At the DFT-LDA level, SnSi8C (R3m) (-1.6% strain applied along the [11-20] axis) shows a DOS within ~0.2 eV of EF of 0.116 states/eV per atom.
According to MACE-MPA-0 (machine-learned potential), Co4EuAs3 (P4/mmm) has an E_f of -0.44 eV atom⁻¹.
At the HSE level, GaAuTe2 (I-42d) (remark: doubtful: the gap is so narrow that the bands may be inverted) shows a me* of 0.03 m_0.
According to r²SCAN, rock-salt CdTe (Fm-3m) (-1.5% biaxial strain in the (110) plane) has a DOS within ~0.2 eV of EF of 0.400 states/eV per atom, a mean magnitude of the group velocity on the Fermi surface of 5.136 10⁵ m/s, a strain energy of 3.836 meV atom⁻¹ and a mean in-plane stress (negative in compression) of -1.375 GPa.
At the r²SCAN level, C4H7I2NS2 (Cc) shows a lowest Γ-point phonon frequency excluding acoustic modes (imaginary reported as negative) of 24.01 1/cm, a mean electronic dielectric constant ε∞ of 3.586 and a zero-frequency electronic refractive index (directional average) of 1.894.
At the r²SCAN level, Ni2Nb (Fd-3m) shows an E_f of -0.16 eV atom⁻¹.
According to HSE06+D3, carbon dioxide-III (Cmce) has an E − E(P42/mnm) of 0.21 meV atom⁻¹.
At the r²SCAN level, CsLuCdS3 (Cmcm) shows an E_f of -1.64 eV atom⁻¹.
At the r²SCAN level, Al5RuCuCo2Pt (Cm) (-1.5% strain applied along the [010] axis) shows a lattice parameter along the a axis of 12.07 Å, a unit-cell parameter b of 3.947 Å, a length of lattice vector c of 6.900 Å, a ρ of 7.388 g/cc, an average distance from each atom to its closest neighbor of 2.439 Å and a minimum distance from Al to its nearest neighbors of 2.351 Å.
At the r2SCAN+D3(BJ) level, tin monophosphide (SnP) (P-3m1) shows an atomic volume of 25.4 A^3/atom.
According to GGA-PBEsol, CdBiAsO5 (P-1) (-1.5% biaxial strain in the (001) plane) (remark: doubtful) has a harmonic mean of the directional hole effective masses of 2.183 m_0.
According to r²SCAN, AuPt3Si6 (R-3m) has an E_f of -0.38 eV atom⁻¹.